DFT results

We ran r2SCAN on P_As in MnHf6As2 [P-62m] (1 in 6) and found that its mean density of states in a window of roughly ±0.4 eV centred on EF is 0.620 states/eV per atom, its spin polarization near EF is 0.02 %, its total spin moment per cell is 8.551 μB and its largest on-site spin moment is 2.528 μB. When Bi_Co in cubic Laves phase Co2Nb (1 in 16) is calculated with HSE06, the mean density of states in a window of roughly ±0.4 eV centred on EF is 0.724 states/eV per atom. We ran TM on Ni4Ti3 [R-3] and found that its mean density of states in a window of roughly ±0.4 eV centred on EF is 0.861 states/eV per atom. When neutral v_Hf in a sheet of VHfS2Se2 (36-atom cell) is calculated with HSE06, the mean density of states in a window of roughly ±0.4 eV centred on EF is 0.152 states/eV per atom, the spin polarization near EF is 28.20 %, the total spin moment per cell is 2.842 μB and the largest on-site spin moment is 1.212 μB.